Computed values

Calculations on the N_O defect in a-In-Ga-O (In/Ga = 1/2) (on a threefold-coordinated O site with Ga (1.84, 1.88 Å) and In (2.17 Å) neighbors in the pristine host) with DD-PBE0 (remark: a learned potential made the glass; not checked against measurements, and a related check on crystals missed; one site in one model) yield a ΔE_rxn of O vacancy filling (½N₂ reference, charge 0 → -1, E_F = E_C, negative when favored) of -0.90 eV and a ΔE_rxn of O vacancy filling (½N₂ reference, charge +2 → -1, E_F = E_C, negative when favored) of -0.36 eV.

Calculations on interstitial O in the Ru(0001) subsurface (O coverage of 1.7 atoms/nm², most favorable site 2.15 to 4.3 Å beneath the surface) with r²SCAN+rVV10 on rescaled rev-vdW-DF2 geometries (remark: the same calculation in rev-vdW-DF2 missed its lab check on pure metals) yield an O incorporation energy referenced to gaseous H₂O minus H₂ (negative means exothermic) of 3.65 eV and a ΔE vs. O(ads) of 4.33 eV.

With r²SCAN+rVV10, we obtain for tetragonal (P42/nmc) ZrO2 with Y on 6.25% of the cation sites, Si on 3.12% of the cation sites and compensating vacancies on 1.56% of the O sites (stress-free, one quasi-random Zr29Y2SiO63 cell) a volume per cation of 33.82 Å3.

Calculations on an O atom (bonded to 2 In and 2 Zn at 1.94 to 2.30 Å) in amorphous In-Zn oxide (In:Zn = 1:1) (defect-free, quenched sample 3) with LAK on r²SCAN geometries (remark: such values missed their lab check; a learned potential made the glass) yield a nuclear quadrupole coupling constant C_Q of ¹⁷O of 2.25 MHz.

Calculations on the reaction HCOOH → O2CH* + H* (by O-H scission) on amorphous HfO2 with 6.7 OH per nm² (1.19 nm² cell, gas at 10 Pa) with transition-state theory on optB88-vdW//r²SCAN+rVV10 (remark: r2SCAN+rVV10 missed its lab check on sticking probabilities; one patch of a glass that a learned potential made; other bonds change too; the product can fall back, so it assumes a further step that takes 1 s; the saddle may be that of another motion; with estimated vibrations) yield a log10 of the net rate per site in s⁻¹ at 150 °C, ignoring competing reactions of 2.3, a log10 of the net rate per site in s⁻¹ at 250 °C, ignoring competing reactions of -0.1, a log10 of the net rate per site in s⁻¹ at 350 °C, ignoring competing reactions of -2.3 and a log10 of the net rate per site in s⁻¹ at 450 °C, ignoring competing reactions of -3.8.

Calculations on a Zn atom (bonded to 4 O at 1.93 to 2.07 Å) in a-Ga-Zn-O (cation ratio Ga:Zn = 1:5) (no defects, quench #1) with LAK on r²SCAN geometries (remark: such values missed their lab check; a learned potential made the glass) yield a C_Q(⁶⁷Zn) of 13.5 MHz.

Calculations on the reaction Mo(PF)* → Mo* + PF* on Mo(110) with r²SCAN+rVV10//rev-vdW-DF2 (remark: this method puts whole depositions too far uphill) yield a reaction energy at infinite separation of the adsorbed species of -0.03 eV.

Calculations on the reaction OH(surface) + HF(g) → F(surface) + H2O(g) on rearranged hexagonal La₂O₃(0001) surface, hydroxylated with OH groups, with 0.8 F/nm² substituted one-for-one for OH (1.20 nm² surface cell) with HSE06//r²SCAN+rVV10 (remark: not checked against measurements) yield a mean ΔE_rxn from zero up to this coverage of -0.96 eV.

Calculations on regular In–O bond near the interface between amorphous In₃GaZn₂O₈ and amorphous HfO₂ on top of it (2.3 Å into the amorphous In3GaZn2O8 from interface 1, total charge 0, reaction: among the atoms of In-O + HF, a step that breaks O-H and forms O-H) with HISS (remark: one path at one site in one model; not checked against measurements) yield an energy of the final state relative to the initial state of 0.47 eV.

With RPA@PBEsol//r²SCAN+rVV10, we obtain for atomic H adsorbed on TiN(111), with a full layer of NH in the places of the next N (coverage 1.08 per nm²) (remark: not checked against measurements; an idealized termination) an adsorption energy (negative if bound) of -2.20 eV.

With r²SCAN+rVV10, we obtain for a C atom (bonded to 3 H and N; C-N 1.35 Å; one of 2 alike) of intact adsorbed ZrCp(NMe2)3 on p(2×2)-O/Ir(111) (0.25 ML, fcc hollow) (0.98 nm⁻² coverage) a shortest C–H bond length of 1.09 Å, a maximum bond distance r_max(C–H) of 1.29 Å and a vertical offset Δz from the highest non-H atom of the pre-adsorption surface of 1.8 Å.

With DD-PBE0 on HSE06 geometries, we obtain for Sn on Si's site next to interstitial N in diamond cubic Si [Fd-3m] (charge 0, spin 1/2, about Cs symmetry) (remark: sensitive to the k-mesh) a total spin-up minus spin-down population of the N atoms of 0.01 electrons, a total spin-up minus spin-down population of the Si atoms of 0.96 electrons and a total spin-up minus spin-down population of the Sn atoms of 0.04 electrons.

With rev-vdW-DF2, we obtain for the band of the bend of OH bonded to Ta (mixed with the Ta-O stretch of OH bonded to Ta; the 3rd highest in wavenumber of 3 such; one mode per cell) on amorphous Ta₂O₅ surface model (OH coverage = 4.7 nm⁻²) (cell area 1.3 nm²) (remark: not checked against measurements; one small patch, and a learned potential made the glass; less sure, as it couples to atoms that were held) an IR intensity per cell with the field normal to the surface of 50 km/mol.

With scalar-relativistic PBE0, we obtain for an isolated system of one neutral germanium atom and one neutral lanthanum atom (lowest-lying state found, measured from the free-atom dissociation limit) (remark: not checked against measurements) a pair potential V(r) at r = 1.3 Å of 60.45 eV, a pair potential V(r) at r = 1.4 Å of 40.23 eV, a pair potential V(r) at r = 1.5 Å of 26.23 eV, a pair potential V(r) at r = 1.6 Å of 16.62 eV, a pair potential V(r) at r = 1.8 Å of 5.610 eV and a pair potential V(r) at r = 2 Å of 0.483 eV.

With LAK on r²SCAN geometries, we obtain for an H atom (of a hydroxyl; nearest O at 0.980 and 2.07 Å; its O has Zn at 2.14 Å (which has 5 O), In at 2.17 Å (6 O), In at 2.22 Å (6 O)) at interstitial H (charge +1; as a hydroxyl; nearest metals In at 2.6 Å, In at 2.6 Å, Zn at 2.7 Å, Zn at 2.8 Å and Zn at 3.0 Å) in a-In-Zn-O (cation ratio In:Zn = 2:1) (remark: such values missed their lab check, which had only other elements; a learned potential made the glass; includes a lasting rearrangement of the glass) a C_Q(²H) of 0.250 MHz and an electric-field-gradient (EFG) asymmetry η of 0.05.

With rev-vdW-DF2, we obtain for the conversion of adsorbed SiH₄ and adsorbed chlorine into adsorbed SiH₃ and adsorbed HCl on Cu(111) a r(Si···H) of the scissile bond in the transition structure of 2.05 Å, a r(H···Cl) of the newly forming bond in the transition structure of 1.55 Å, an imaginary frequency of the transition state (magnitude, rigid slab) of 653 cm-1, a total net Bader charge of the adsorbed species in the TS geometry of -0.28 e and a ZPVE correction to the forward barrier height of -0.11 eV.

With r²SCAN + dilute-defect thermodynamics, we obtain for Zr₃Al [Pm-3m, no. 221] (Al excess of 0.2 at.%) (remark: this method missed its lab check on diffusion in compounds) a sum of effective vacancy formation energy and migration energy for diffusion via Al vacancies at 300 °C of 5.29 eV, a sum of effective vacancy formation energy and migration energy for diffusion via Zr vacancies at 300 °C of 2.99 eV, an apparent diffusion activation energy at 300 °C, Al antisite–vacancy complex mechanism, formation plus migration of 2.85 eV, a Q_eff (300 °C, Al interstitial, formation + migration) of 3.33 eV and a Q_eff (300 °C, Zr interstitial, formation + migration) of 5.15 eV.

With r²SCAN+rVV10//rev-vdW-DF2, we obtain for the dissociation of adsorbed SiCl into adsorbed Cl and Si on Rh(111) (remark: not checked against measurements; the slab's lower magnetic state isn't used) a reaction energy at infinite separation of the adsorbed species of -0.01 eV.

Calculations on Be-doped wurtzite ZnO with Be on 25% of cation sites (stress-free, Zn₃₆Be₁₂O₄₈ SQS supercell, one configuration) with LDA (remark: not checked against measurements) yield a lattice parameter a of 3.054 Å and a c-axis lattice constant of 4.937 Å.

With rev-vdW-DF2, we obtain for Cu(CH3N(CH3)CH2CH(CH2)O) adsorbed on Al-terminated θ-CuAl2(001) a shortest adsorbate-surface Cu-Cu bond length of 2.35 Å, a shortest Cu–Al bond length between adsorbate and surface of 2.54 Å, a shortest C–Al bond length between adsorbate and surface of 2.05 Å, a shortest O–Al bond length between adsorbate and surface of 1.87 Å, a maximum C-C bond length within the adsorbate of 1.53 Å and an adsorbate C–O bond length of 1.48 Å.

With CCSD(T)//ωB97X-D3(BJ), we obtain for the gas-phase ion-pair formation e⁻ + GeF(OH)3 → GeF(OH)2⁺ + OH⁻ + e⁻ (remark: not checked against measurements) a 0 K thermochemical threshold energy of 11.15 eV.

With r²SCAN, we obtain for the Hᵢ defect in Al [Fm-3m, no. 225] (remark: not checked against measurements) a formation energy above that of the most favorable H site of 0.00 eV.

With rev-vdW-DF2, we obtain for Si-terminated IrSi(011) slab (axes b < a < c) carrying adsorbed CH (remark: this method missed its lab check) an E_form using CH₄ gas and H₂ gas as references of 1.84 eV.

Calculations on Br(ads) as an atomic adsorbate on Si-terminated TaSi₂(10-12) with detailed balance with unit sticking on r²SCAN+rVV10//rev-vdW-DF2 (remark: the same calculation in rev-vdW-DF2 missed its lab check on binding energies) yield a log10 of the rate constant for desorption in s⁻¹ at 200 °C of -20.3, a log10 of the rate constant for desorption in s⁻¹ at 300 °C of -14.3 and a log10 of the rate constant for desorption in s⁻¹ at 400 °C of -10.1.